Calculations on a (30-1) slab of Cr3Rh7 (C2/m) with r2SCAN yield a γ_surf of 2.5 J m-2.

Calculations on a (110) slab of MgSn (P4/mmm) with r2SCAN yield a γ_surf of 0.5 J m-2.

Calculations on a (100) slab of GePbS2 (Pmc2_1) with r²SCAN+rVV10 yield a γ_surf of 0.5 J m-2.

Calculations on a (001) slab of GePb3S4 (I4/mmm) with r²SCAN+rVV10 (remark: perhaps lowered by a distortion) yield a γ_surf of 0.3 J m-2.

With r2SCAN, we obtain for a (101) slab of CaCu4P3 (P4/mmm) a γ_surf of 0.8 J m-2.

With r2SCAN, we obtain for the (001) surface of Y2Cu2In (P4/mbm) a γ_surf of 1.4 J m-2.

Calculations on a (102) slab of W2C (ditungsten carbide) (Pbcn) with r2SCAN yield a γ_surf of 2.7 J m-2.

With r2SCAN, we obtain for a (100) slab of HfOZr (Pmn2_1) a γ_surf of 1.9 J m-2.

With r2SCAN, we obtain for a (11-26) slab of Au2Sr3 (R-3) a γ_surf of 0.5 J m-2.

With r²SCAN+D4, we obtain for the (01-15) surface of SbP (R3m) a γ_surf of 0.4 J m-2.

With r²SCAN+rVV10, we obtain for the (201) surface of Li4CdIn3 (P-4m2) a γ_surf of 0.8 J m-2.

Calculations on a (114) slab of Mo4W3 (I4/mmm) with r2SCAN yield a γ_surf of 3.5 J m-2.

Calculations on a (110) slab of SiW (P4/nmm) with r2SCAN yield a γ_surf of 2.5 J m-2.

Calculations on a (100) slab of Al2O6Se (Pnnm) with r2SCAN yield a γ_surf of 1.2 J m-2.

Calculations on a (10-11) slab of C2PtTi3 (P6_3/mmc) with r2SCAN yield a γ_surf of 2.1 J m-2.

With r2SCAN, we obtain for a (11-23) slab of AgAsO3 (R-3) a γ_surf of 0.5 J m-2.

With r²SCAN+rVV10, we obtain for a (111) slab of CoAsS (cobalt sulfarsenide) (P2_13) (spin polarisation off) (remark: may be polar) a γ_surf of 1.9 J m-2.

Calculations on a (001) slab of Mg2RuSi2 (C2/m) with r2SCAN yield a γ_surf of 1.2 J m-2.

With r²SCAN+U+rVV10, we obtain for the (11-20) surface of BaTiF6 (R-3m) a γ_surf of 0.4 J m-2.

Calculations on the (11-22) surface of Pd2InTe (P-6m2) with r2SCAN yield a γ_surf of 0.7 J m-2.

With r2SCAN, we obtain for a (110) slab of Ba8La (I4/mmm) a γ_surf of 0.3 J m-2.

Calculations on a (101) slab of Fe3Mn3O16P4 (P2_1) with r2SCAN yield a γ_surf of 0.8 J m-2.

With r2SCAN, we obtain for the (110) surface of MnNi6Ge (Fm-3m) a γ_surf of 2.2 J m-2.

With r2SCAN, we obtain for a (211) slab of As2Mg (I4_122) (remark: may be polar) a γ_surf of 0.7 J m-2.

With r2SCAN, we obtain for a (0001) slab of Mn3Ta (P3m1) a γ_surf of 2.3 J m-2.

With r2SCAN, we obtain for a (001) slab of tetragonal strontium stannate a γ_surf of 1.3 J m-2.

Calculations on a (001) slab of STeTl (P1) with r²SCAN+rVV10 (remark: may be polar) yield a γ_surf of 0.4 J m-2.

Calculations on a (111) slab of Be2IrTi (Fm-3m) with r2SCAN yield a γ_surf of 2.3 J m-2.

Calculations on a (01-15) slab of 12R-Ba4O12Ru3Zr with r2SCAN (remark: may be polar) yield a γ_surf of 1.1 J m-2.

With r2SCAN, we obtain for a (010) slab of Se3Zr2 (C2/m) a γ_surf of 0.6 J m-2.

With r2SCAN, we obtain for a (110) slab of spinel cadmium thioaluminate (remark: may be polar) a γ_surf of 0.7 J m-2.

With PBEsol, we obtain for the (10-14) surface of La2NiP2 (P63/mmc) (no spin) a γ_surf of 1.1 J m-2.